Simulation summary

According to r2SCAN, a (110) slab of BaSrO2 (space group P4/mmm) (slab thickness = 10.7 Å) has an ionization energy of 3.11 eV.

According to PBEsol+D3, a (001) slab of GeSiO4 (space group P21/c) (slab thickness = 9.4 Å) has a theoretical band gap of 2.46 eV.

At the RPBE level, a neutral hafnium monovacancy in α-NaFeO2-type SrHfN2 (pure-element reservoirs, 28-atom supercell) (remark: doubtful: it includes the strain energy of another functional's geometry) shows a formation energy of 10.54 eV.

According to LDA+U, a 2D form of MnCrAl2O4Cl4 (space group Fmm2) (2-layer) has a magnetic moment of 0.58 μB per atom.

At the LDA level, Ge9SnSi2 (space group Cm) shows an energy of mixing from Ge3Si and Ge3Sn in the R3m structure of -1.872 meV/atom.

According to PET-OMat-S+D3(BJ) (machine-learned potential), the (11-20) surface of Hf2P2S (space group P-3m1) (7.5 Å film) has a surface energy of 1.12 J/m².

At the PBE level, Bi substituting for W (site 3 of 3) in W3MoSSe7 (space group P3m1) (1 in 9) (remark: doubtful: it includes the strain energy of another functional's geometry) shows a substitution energy of 4.66 eV.

According to HSE06, Pb3SSe2 (space group Immm) has a theoretical smallest direct gap of 0.875 eV.